Simulation summary

Formula  Case  Theory  Remark  Initial-state O 1s binding-energy shift (relative to its element's mean in the defect-free film) [eV]  Initial-state O 1s binding-energy shift (relative to the same atom without the defect) [eV]
reduced-density amorphous InGaZnO4 (ρ = 5.24 g cm⁻³)  O atom (bonded to 2 Ga and 1 Zn; 3.53 Å from the defect) at interstitial H (charge -1; as a hydroxyl; nearest metals Ga at 2.4 Å, Zn at 2.5 Å, Zn at 2.5 Å, In at 2.6 Å and In at 3.1 Å)  r2SCAN  not checked against measurements; a learned potential made the glass; metals trap two of the electrons, and in HSE06 such forms are almost never as stable as charge +1; includes a lasting rearrangement of the glass; without the cell's charged background, about 0.2 eV higher per unit of positive charge; with the core hole its sign may differ  -0.29  -0.47